## wurtzite AlN (P63mc), Y on Al's site next to interstitial H, charge 0, spin 1/2, about Cs symmetry, nucleus: Al with 4 N at 1.85 to 1.93 Å and 1 H at 2.00 Å, 2.0 Å from the atom with the most spin, mean of 2 alike
r²SCAN on HSE06 geometries results
remark: this charge is never the stable one
²⁷Al quadrupolar coupling constant: 4.21 MHz
spin density integrated over the atom's Voronoi cell: 0.002 electrons

## α-Al2O3 (R-3c), Ga on Al's site next to Ge on Al's site, charge 0, spin 1/2, about C3 symmetry, nucleus: Al with 6 O at 1.84 to 1.99 Å, 3.47 Å from the atom with the most spin, mean of 3 alike
PBEsol on HSE06 geometries results
remark: this charge is never the stable one
²⁷Al quadrupolar coupling constant: -3.19 MHz
spin density integrated over the atom's Voronoi cell: 0.002 electrons